Computed values

When Ni2V2O7 in P2_1/c, no. 14 is calculated with Meep, on r2SCAN+U with the gap of HSE06, the wire-grid extinction ratio (ER) at λ = 248 nm is 24.4 dB and the wire grid polarizer transmission (248 nm) is 47 %. When Sr3Bi5O12 in Ia-3d, no. 230 is calculated with Meep, on r2SCAN, the wire-grid extinction ratio (ER) at λ = 248 nm is 10.6 dB and the wire grid polarizer transmission (248 nm) is 64 %.